Calculated properties

## Ca6PoSe5 (C2/m)
r2SCAN shifted to the HSE06 gap with spin–orbit coupling results
theoretical blueshift of the absorption onset from the bandgap: 0.57 eV
direct absorption edge (α = 10 μm⁻¹): 3.77 eV
direct absorption coefficient at 589 nm: 0.00 per μm
ideal solar conversion efficiency of a 0.5 micron thick PV cell without phonon-assisted absorption: 5.4 %

## Bi2CdMgLi2 (P-4m2)
r2SCAN+rVV10 shifted to the HSE06 gap results
theoretical blueshift of the absorption onset from the bandgap: 0.15 eV
direct absorption edge (α = 10 μm⁻¹): 1.70 eV
direct absorption coefficient at 589 nm: 36 per μm
ideal solar conversion efficiency of a 0.5 micron thick PV cell without phonon-assisted absorption: 6.9 %

## vanadium tetraphosphide (C2/c)
r2SCAN shifted to the HSE06 gap results
theoretical blueshift of the absorption onset from the bandgap: 0.24 eV
direct absorption edge (α = 10 μm⁻¹): 1.53 eV
direct absorption coefficient at 589 nm: 31 per μm
ideal solar conversion efficiency of a 0.5 micron thick PV cell without phonon-assisted absorption: 24.7 %

## Rb2NdPuTe4 (P2/m)
r2SCAN+rVV10 shifted to the HSE06 gap results
remark: 4f levels left out
theoretical blueshift of the absorption onset from the bandgap: 0.24 eV
direct absorption edge (α = 10 μm⁻¹): 3.00 eV
direct absorption coefficient at 589 nm: 0.66 per μm
ideal solar conversion efficiency of a 0.5 micron thick PV cell without phonon-assisted absorption: 17.0 %